Task: estimate the GGA-PBEsol result for half-Heusler NaCdAs.
Answer: bulk modulus 44 GPa

Q: What does PET-OMat-S (machine-learned potential) give for TaPt3Zn2 (P4/mmm)?
A: The bulk modulus is 181 GPa.

Task: estimate the PET-OMat-S (machine-learned potential) result for LaIrGe2Sn (I4mm).
Answer: bulk modulus 93 GPa

Task: estimate the GGA-PBEsol result for HfCo₂B₂ (#139).
Answer: bulk modulus 267 GPa

Task: estimate the SevenNet-0 (machine-learned potential) result for TiPtNiZn (#119) (remark: doubtful: it relaxed to a cell whose proportions differ from the given one's by over 8%).
Answer: bulk modulus 161 GPa

Task: estimate the PET-OMat-S (machine-learned potential) result for Li6OTe2 (P-3m1).
Answer: bulk modulus 32 GPa

Task: estimate the PET-OMat-S (machine-learned potential) result for ScIn₂N₃ (#71).
Answer: bulk modulus 168 GPa

Task: estimate the GGA-PBEsol result for BaCaPdCd (R3m).
Answer: bulk modulus 27 GPa